DFT results

## SiH2Cl2 adsorbed on InP(100)-(2×2), ending in P dimers with one H each, coverage 0.72 per nm², intact
r²SCAN+rVV10 results
remark: at best metastable, as a reacted form is lower in r2SCAN+rVV10
nearest nonbonded approach of adsorbate Cl to surface In: 3.70 Å
largest Si-Cl bond length change upon adsorption: 0.011 Å
largest Si-H bond length change upon adsorption: -0.005 Å